bare W(100) slab, one impact of a neutral 25 eV He atom, projectile launched perpendicular to the surface, aimed to miss top-layer tungsten by 1.36 Å and tungsten 1.5 Å deep by 1.23 Å, 0 K substrate, depths taken from the highest host atom, negative above it by r2SCAN molecular dynamics (remark: one trajectory, not a mean) → gain in potential energy (at 0.4 fs) 0.03 eV, gain in potential energy (at 2.2 fs) 0.13 eV, gain in potential energy (at 4.1 fs) 0.37 eV, gain in potential energy (at 6 fs) 1.10 eV, gain in potential energy (at 8 fs) 3.56 eV, gain in potential energy (at 10 fs) 5.39 eV